Simulation summary

When OsGa2 (Fddd, #70) is calculated with r2SCAN, the shortest Os–Ga distance is 2.57 Å.
We ran r2SCAN+rVV10 on Ag4Br2Cl5 (P-1) and found that its shortest Ag–Cl distance is 2.39 Å and its shortest Ag–Br distance is 2.55 Å.
When VPd6In (P4/mmm, #123) is calculated with r2SCAN, the d_NN(Pd–Pd) is 2.72 Å, the shortest V–Pd distance is 2.72 Å and the shortest Pd–In distance is 2.78 Å.
When Y6Fe (Pnma) is calculated with r2SCAN, the shortest Y–Fe distance is 2.65 Å.